r2SCAN-D4//ωB97X-D3(BJ) predicts that the vapor-phase elimination of atomic Cl from CuCl(PH3) to give Cu(PH3) (remark: not checked against measurements) has a ΔE_diss(0 K) of 5.04 eV.

PBE0-D3(BJ)//ωB97X-D3(BJ) predicts that the gas-phase dissociation WCl2Br3 → WCl2Br2 + Br (remark: not checked against measurements) has a ΔE_diss(0 K) of 2.13 eV.

B2GP-PLYP-D3(BJ)//ωB97X-D3(BJ) predicts that the vapor-phase elimination of atomic Br from RhBr(CO)3 to give Rh(CO)3 (remark: not checked against measurements) has a ΔE_diss(0 K) of 3.18 eV.

ωB97M-V//ωB97X-D3(BJ) gives the vapor-phase elimination of atomic Cl from MoFCl to give MoF (remark: not checked against measurements) a ΔE_diss(0 K) of 4.09 eV.

B2GP-PLYP-D3(BJ)//ωB97X-D3(BJ) predicts that the fragmentation of SiN into silicon and nitrogen atoms in the vapor phase (parent molecule: silicon mononitride) (remark: not checked against measurements) has a ΔE_diss(0 K) of 4.28 eV.

ωB97M-V//ωB97X-D3(BJ) predicts that the gas-phase dissociation Sn(NMe2)2 → Sn(NMe2) + NMe2 (remark: not checked against measurements) has a ΔE_diss(0 K) of 2.52 eV.

ωB97M-V//ωB97X-D3(BJ) gives the vapor-phase elimination of atomic O from WO(OH) to give W(OH) (remark: not checked against measurements; a ground state's spin is unsure) a ΔE_diss(0 K) of 7.43 eV.

B2GP-PLYP-D3(BJ)//ωB97X-D3(BJ) predicts that the vapor-phase elimination of atomic Cl from SiCl2(NH2) to give SiCl(NH2) (remark: not checked against measurements) has a ΔE_diss(0 K) of 2.70 eV.

PBE0-D3(BJ)//ωB97X-D3(BJ) gives the vapor-phase elimination of atomic O from Ir(O)H to give IrH (remark: not checked against measurements) a ΔE_diss(0 K) of 4.61 eV.

CCSD(T)//ωB97X-D3(BJ) predicts that the gas-phase dissociation TaMeCl2 → TaMeCl + Cl (remark: not checked against measurements; a ground state's spin is unsure) has a ΔE_diss(0 K) of 5.09 eV.

ωB97M-V//ωB97X-D3(BJ) predicts that the gas-phase dissociation Se(SiMe3)F → Se(SiMe3) + F (remark: not checked against measurements) has a ΔE_diss(0 K) of 3.32 eV.

PBE0-D3(BJ)//ωB97X-D3(BJ) gives the gas-phase dissociation WO2Et2 → WO2Et + C2H5 (remark: not checked against measurements) a ΔE_diss(0 K) of 3.14 eV.